Calculated properties

[r2SCAN molecular dynamics] fluorinated monoclinic HfO2(-111), with 18.3 F per nm², one impact of a neutral 75 eV Ar atom, incident along the normal, aimed at a point 0.1 Å from the middle of the widest gap between the top atoms, on a line that passes 1.73 Å from F 1.0 Å above the top and 1.85 Å from F 0.3 Å above the top, slab at 0 K, depths below the host's highest atom, negative above it (remark: one trajectory, not a mean): ΔPE at 483.7 fs = 21.03 eV